Simulation summary

Q: What does HSE06 give for the Cd–Cd complex (Cd_{Ga}–Cd_{Ga}) in hexagonal gallium(III) nitride (total spin moment of 3 μB in the +1 charge state and 2 μB in the 0 charge state) (remark: the spin is unsure; such values missed their lab check)?
A: The effective phonon energy at charge +1, +1/0 configuration coordinate is 29 meV, the energy released on relaxing charge state 0 from the equilibrium geometry of charge state +1 to its own is 0.34 eV, the mean number of phonons emitted (Huang–Rhys factor) on relaxing in charge state 0 from the charge +1 geometry is 7.5, the effective phonon energy at charge 0, +1/0 configuration coordinate is 33 meV and the FWHM at 0 K of the luminescence from electron capture by a centre of charge +1 is 0.32 eV.

Q: What does DD-r2SCAN give for a Ni-for-Zr substitution (Ni_{Zr}) in monoclinic zirconium oxide (spin state with total moment 2 μB for defect charge +2 and 1 μB for defect charge +1, metastable form of the defect at charge +1) (remark: the same atoms are lower as another defect; such values missed their lab check)?
A: The effective phonon energy at charge +2, +2/+1 configuration coordinate is 35 meV, the energy released on relaxing charge state +1 from the equilibrium geometry of charge state +2 to its own is 1.15 eV, the mean number of phonons emitted (Huang–Rhys factor) on relaxing in charge state +1 from the charge +2 geometry is 26 and the effective phonon energy at charge +1, +2/+1 configuration coordinate is 38 meV.

Task: estimate the HSE06 result for a Sc-for-Hf substitution (Sc_{Hf}) in HZO (HfZrO4) in #7 (total spin moment of 1 μB in the 0 charge state and 0 μB in the -1 charge state) (remark: the same atoms are lower as another defect; such values missed their lab check).
Answer: effective phonon energy at charge 0, 0/-1 configuration coordinate 31 meV, energy released on relaxing charge state -1 from the equilibrium geometry of charge state 0 to its own 1.29 eV, mean number of phonons emitted (Huang–Rhys factor) on relaxing in charge state -1 from the charge 0 geometry 32, effective phonon energy at charge -1, 0/-1 configuration coordinate 35 meV and FWHM at 0 K of the luminescence from electron capture by a centre of charge 0 0.56 eV

Task: estimate the r2SCAN result for Sc on Hf's site in HfO2 in Pca21 (net spin 2 μB at charge +1 and 1 μB at charge 0) (remark: the same atoms are lower as another defect; one charge would lose its carrier to a band; such values missed their lab check).
Answer: effective phonon energy at charge +1, +1/0 configuration coordinate 20 meV, energy released on relaxing charge state 0 from the equilibrium geometry of charge state +1 to its own 0.79 eV, mean number of phonons emitted (Huang–Rhys factor) on relaxing in charge state 0 from the charge +1 geometry 21, effective phonon energy at charge 0, +1/0 configuration coordinate 29 meV and FWHM at 0 K of the luminescence from electron capture by a centre of charge +1 0.43 eV